At the RPBE level, grain boundary diffusion of As along the Σ5 (310)[001] symmetric tilt grain boundary in fcc Rh (remark: the same calculation in r2SCAN missed its lab check; may depend on the cell's width) shows an As interstitial(cy) migration barrier along [001] of 1.19 eV and an As interstitial(cy) migration barrier along [1$\bar{3}$0] of 1.57 eV.